Computed values

Formula  Space group  System  Functional  Remark  Result
ordered Hf₀.₅Zr₀.₅O₂  Pc  oxygen divacancy (V_O–V_O), O site with Hf×2, Zr×1 at ⟨d⟩ = 2.11 Å plus O site with Hf×2, Zr×2 at ⟨d⟩ = 2.19 Å, spin moment 1 μB at q = -1, 0 μB at q = -2, metastable configuration for q = -1  DD-r2SCAN  one charge is never the lowest (negative U); such values missed their lab check  vertical emission energy for radiative electron capture at charge state -1 0.26 eV; vertical photoionisation energy for electron release from charge state -2 1.77 eV
amorphous multicomponent oxide with In, Ga and Zn cations in a mole ratio of 5:1:3  -  Zn atom (bonded to 4 O at 1.90 to 2.00 Å), pristine structure from quench run 6  r²SCAN  such values missed their lab check; a learned potential made the glass  ⁶⁷Zn quadrupolar coupling constant C_Q -19.1 MHz; η (EFG) 0.83
pre-reactive complex for the protonolysis reaction Hf(NH₂)₃F + NH₃ → Hf(NH₂)₄ + HF in the gas phase  -  S = 0  ωB97X-D3(BJ)  -  H–F distance (bond formed in the reaction) 2.84 Å; Mayer bond order of the H–F bond formed in the reaction 0.00
monoclinic ZrO₂  -  F–Nb complex (Fᵢ–Nb_Zr), charge +1, spin 1/2, about C1 symmetry, nucleus: Zr with 7 O at 2.05 to 2.28 Å, 3.03 Å from the atom with the most spin  DD-PBE0 on HSE06 geometries  a lower, rearranged state exists; the isotropic part lacks core polarization  axial hyperfine parameter b of ⁹¹Zr (defined by A∥ = a + 2b) 0.17 MHz
gas-phase formation of Ga(C₂H₅)(NH₂)₂ and C₂H₆ from Ga(C₂H₅)₂(NH₂) and NH₃ by protonolysis  -  -  transition-state theory with Eckart tunneling on ωB97M-V//ωB97X-D3(BJ)  this method missed its lab check on rates  log10 rate constant (cm3 molecule-1 s-1, 100 °C, high-P limit) -25.5; log10 rate constant (cm3 molecule-1 s-1, 200 °C, high-P limit) -23.1; log10 rate constant (cm3 molecule-1 s-1, 300 °C, high-P limit) -21.3; log10 rate constant (cm3 molecule-1 s-1, 400 °C, high-P limit) -20.0
SiCl₄* scission to SiCl₃* + Cl* on Si-terminated RhSi (011) (MnP structure type, axis convention b < a < c) precovered by 10.1 F nm⁻²  -  1.58 nm² surface supercell  r2SCAN+rVV10//rev-vdW-DF2  the same calculation in rev-vdW-DF2 missed its lab check on clean surfaces' barriers; the layer has a lower arrangement that the search missed; the saddle has no imaginary mode on a rigid slab; the surface itself rearranges; counts from the reactant's rearranged layer; the top may be too high, as its layer is in a higher form than the reactant's; may include a further rebuilding of the surface; the saddle is mainly another motion than the bond's breaking  transition-state energy referenced to the vapour-phase reactant 1.71 eV; coverage-induced shift of the transition-state energy from its clean-surface value, both relative to the gas phase 1.19 eV
Hf at the Σ5 (210)[001] symmetric tilt grain boundary in bcc Mo  -  one solute atom per 0.89 nm²  PBEsol  only its sign in r2SCAN was checked against measurements  change in Griffith work of interfacial separation per solute atom (Rice-Wang, negative if embrittling), solute at the energetically preferred site on either fracture surface -0.39 eV
non-crystalline SiC hydrogenated to 42 at.% H (cell formula Si₄₀C₄₄H₆₀)  -  reaction Si-CH3 + H2S → Si-SH + CH4 of one molecule with one Si-CH3 bond, single Si–C bond (1.87 Å) selected for a low-lying transition state, with the Si under attack coordinated by 1 H + 3 C and the leaving C coordinated by 3 H + 1 Si, angles to the bond 107°, 112° and 114°  r2SCAN+rVV10  the glass is a bond-switching model  ZPVE contribution to the reactant-complex energy (w.r.t. the infinitely separated molecule and glass) 0.09 eV; ΔZPE‡ relative to the separated gas molecule and glass host 0.05 eV; ΔZPE of reaction (free gas + empty glass → reacted glass + gas-phase by-product) 0.07 eV